## Ba2MnTeO6 (space group P4/mmm), P4/mmm order with 67% unlike pairs
r²SCAN results
density: 6.580 g/cm³
mean distance to the nearest neighbour: 2.169 Å

## BiS2 (space group C2/c)
r²SCAN results
density: 5.972 g/cm³
mean distance to the nearest neighbour: 2.568 Å
lattice constant a: 12.54 Å
lattice constant b: 7.144 Å
lattice constant c: 7.255 Å
β of the conventional cell: 110.8 °